HSE06+TS (on r2SCAN+rVV10's structures) run on Sn2O3 (space group R-3), scheme: MBD-FI, parts: layers finished: exfoliation energy in HSE06+TS = 18.1 meV/Å²
r2SCAN run on PdRuFe7V (space group P4mm) finished: bulk modulus = 180 GPa
r2SCAN0 run on VCa16Cs15I16Br32 (space group Cm) (remark: the magnetic order is undecided) finished: largest atomic moment = 3.17 μB, magnetisation = 0.01 T
HSE06 run on WHf2O6F2 (space group Cmm2) finished: computed least direct gap = 3.58 eV, computed band gap with spin-orbit coupling = 3.54 eV
HSE06 run on PbBi3Ge5O18As (space group P1) finished: volume = 15.7 Å³ per atom
r2SCAN run on Ba24SbN7F24 (space group Cm), (010) slab (remark: perhaps lowered by a distortion) finished: surface energy = 0.46 J/m²
r2SCAN run on Rh2Ni2As5 (space group P-6m2), (0001) slab, spin-restricted finished: work function = 4.95 eV
r2SCAN run on Ni2AgO4 (space group P2/m) finished: density = 5.76 g/cm³, energy above competing phases = 19 meV/atom, cohesive energy = 4.19 eV/atom, states at Fermi level = 0.28 per eV per atom
r2SCAN+rVV10 run on VNbO5 (space group Pnma) finished: volume = 16.4 Å³ per atom
HSE06 run on AlTi3O8 (space group Pmmn) finished: volume = 11.0 Å³ per atom
r2SCAN+rVV10 run on AlGa2InAs4 (space group Pmn21) finished: formation energy = -0.45 eV per atom
HSE06 run on NaLa2Al3Hf2O12 (space group I41/acd) finished: volume = 12.8 Å³ per atom
HSE06 run on La3SbO7 (space group Cmcm) finished: computed band gap = 4.71 eV
r2SCAN+rVV10 run on SnHgCu2Te4 (space group I-42m) finished: bulk modulus = 52 GPa
r2SCAN run on InPt4 (space group Cmmm) finished: density = 18.59 g/cm³, energy above competing phases = -2 meV/atom, cohesive energy = 5.37 eV/atom, states at Fermi level = 0.75 per eV per atom
r2SCAN0 run on SrSc7In7TiF48 (space group P1) finished: density = 3.55 g/cm³, energy above competing phases = 25 meV/atom
r2SCAN run on TcMo3W24GeAs (space group P4mm), (001) slab finished: surface energy = 0.56 J/m²
r2SCAN run on Hf7TeO16 (space group P21) finished: formation energy = -3.44 eV per atom
r2SCAN+U run on HfCu16Gd7O32 (space group P1) (remark: the magnetic order is undecided) finished: largest atomic moment = 6.90 μB, magnetisation = 1.10 T, lead of parallel spins over the best other order = 0.0 meV per magnetic atom
r2SCAN+rVV10 run on Hf3Ti3Os8Sn2 (space group Pm-3m) finished: density = 15.93 g/cm³, energy above competing phases = 64 meV/atom, cohesive energy = 7.43 eV/atom, states at Fermi level = 0.07 per eV per atom
r2SCAN run on CuNi3 (space group I4/mmm), neutral point defect V_Ni finished: change of the net moment by a vacancy = -0.46 μB
HSE06 run on CaMg2Mn2C5N10 (space group C2/m) finished: computed band gap = 3.85 eV
r2SCAN run on NiCo2Nb2TiSi3 (space group P21/c), (011) slab, spin-restricted finished: surface energy = 2.68 J/m²
r2SCAN run on Mo3Zr2C5 (space group Cmcm) finished: magnetic moment = 0.00 μB per atom